DFT results

monoclinic HfZrO₄ [P2₁, monoclinic], boron replacing zirconium (BZr) / r2SCAN with HSE06 band edges / emission FWHM at 300 K for electron capture in charge state 0: 0.73 eV
CaTiGeO5 [C2/c], (110) surface, ending in O over CaGeO / r²SCAN / perpendicular relaxation of the outermost oxygen atoms away from the slab's central plane: -0.39 angstrom
hexagonal CaAgSb(101̄0) [P6₃mc, hexagonal], a half-occupied layer of Ca termination above AgSb / r2SCAN+rVV10 / perpendicular relaxation of the outermost calcium atoms away from the slab's central plane: -0.45 angstrom
Mg3MoN4 [Pmn21], interstitial H / r2SCAN with HSE06 band edges / no-phonon line energy for hole trapping by the defect in charge state -1: 2.69 eV / reorganization energy for hole capture by the q = -1 defect: 1.32 eV / luminescence band maximum for radiative capture of a hole by the defect with charge -1: 1.37 eV / emission linewidth at 300 K for hole capture by the -1 charge state: 0.67 eV
Pd25Ge9 [P-3], (0001) surface, ending in half a plane of Pd over 3 Pd / r²SCAN / work function φ: 4.50 eV
c-Zr₃N₄, zirconium vacancy defect (VZr), in equilibrium with the host's decomposition products / r2SCAN with HSE06 band edges (remark: further charges may be stable) / formation energy E_f of the defect with charge +2 for a Fermi level at the top of the valence band: 3.81 eV / formation energy E_f of the defect with charge +1 for a Fermi level at the top of the valence band: 4.61 eV / formation energy E_f of the defect with charge 0 for a Fermi level at the top of the valence band: 5.52 eV / formation energy E_f of the defect with charge -2 for a Fermi level at the top of the valence band: 5.95 eV / formation energy E_f of the defect with charge -4 for a Fermi level at the top of the valence band: 6.57 eV
Y6MoO12 [R-3], neutral Mo vacancy, Mo-rich / r²SCAN / formation energy: 14.62 eV
monoclinic Ge₃SeS₂ [P2₁/m, monoclinic], selenium-on-sulfur antisite (SeS), lattice site 2e (0.73, 0.25, 0.95), growth environment where the defect forms most readily / r2SCAN+rVV10 with HSE06 band edges / E_form (EF at midgap): -0.02 eV
orthorhombic Rb₂Co₃S₄(1 1 2) [Ibam, orthorhombic], S termination above Rb / r²SCAN / perpendicular relaxation of the outermost sulfur atoms away from the slab's central plane: -0.07 angstrom
triclinic Na₄Ge₂Se₅(1 2 3) [P1̄, triclinic], 0.5 Se (out of Na₄Se₅) termination above Ge, Na₄Se₄.₅ (out of Na₄Se₅) and Ge, from the bulk band edges / r2SCAN+rVV10 / ionization energy: 5.87 eV
monoclinic Cu₂(OH)₃Cl [P2₁/m, monoclinic] / r2SCAN+rVV10 / χ (monolayer): 4.58 eV / layer thickness between outermost atomic planes: 3.95 angstrom / stacking period per layer in the parent crystal: 5.66 angstrom / d_min (interlayer, atom to atom): 2.24 angstrom
monoclinic Ca₄SiN₄(0 0 1) [P2₁/c, monoclinic], Ca termination above N / r²SCAN / perpendicular relaxation of the outermost calcium atoms away from the slab's central plane: -0.20 angstrom